When NiPtCuAl in Pmmm is calculated with HSE06 (remark: without LO-TO splitting), the highest phonon wavenumber at q = 0 (without LO–TO splitting) is 290 cm-1.

When In7As2Sb5 in R3m (ε_[11-20] = -1.5%, uniaxial) is calculated with PBEsol (remark: without LO-TO splitting), the highest phonon wavenumber at q = 0 (without LO–TO splitting) is 204 cm-1.

When delta-AuSn in P63/mmc (ε_[0001] = +0.5%, uniaxial) is calculated with PET-MAD-S 1.6 (machine-learned potential) (remark: without LO-TO splitting), the highest phonon wavenumber at q = 0 (without LO–TO splitting) is 156 cm-1.

We ran PBEsol on Cu2ZnBr4 in P-42m (1.5 GPa) (remark: without LO-TO splitting) and found that its highest phonon wavenumber at q = 0 (without LO–TO splitting) is 219 cm-1.